We ran SevenNet-l3i5 (machine-learned potential) on AlCu in P4/mmm (remark: doubtful: it relaxed to a cell whose proportions differ from the given one's by over 8%) and found that its bulk modulus B is 114 GPa.
When LaIn2BO6 in R32 is calculated with MACE-MPA-0 (machine-learned potential), the bulk modulus B is 97 GPa.
When FeCo2Te4 in C2/m is calculated with PET-OMat-S (machine-learned potential), the bulk modulus B is 48 GPa.
We ran PBE on Li6SnWS8 in P-42m (on the lattice of Li6GeWS8) and found that its bulk modulus B is 10 GPa.
When Zr3Ge3N8 in Imm2 is calculated with MACE-MPA-0+D3(BJ) (machine-learned potential), the bulk modulus B is 166 GPa.
We ran PET-OMAD-S (machine-learned potential) on CaMg2Sb2 in P-3m1 (on the lattice of CaMg2Bi2) and found that its bulk modulus B is 32 GPa.
When AgBF4 in Cmcm is calculated with PBE, the bulk modulus B is 25 GPa.
When Na2BaNCl in P4/mmm is calculated with PBEsol, the bulk modulus B is 31 GPa.
When Ga4SnSiO10 in Amm2 is calculated with PBEsol, the bulk modulus B is 188 GPa.
When InGaAl2Sb4 in P-4m2 is calculated with r2SCAN, the bulk modulus B is 52 GPa.
When BeHg3O4 in I-42m is calculated with PET-OMat-S (machine-learned potential), the bulk modulus B is 101 GPa.
When CoPt7Ni6 in C2/m is calculated with EAM (force field), the bulk modulus B is 217 GPa.